First-principles data

At the RPBE level, tantalum impurity at the (202̄1)[12̄10] symmetric tilt boundary in hexagonal close-packed ruthenium (0.72 nm² per solute atom) (remark: the same calculation in r2SCAN missed its lab check) shows a segregation energy from a substitutional site in bulk Ru (negative if bound) (most stable site) of -0.51 eV.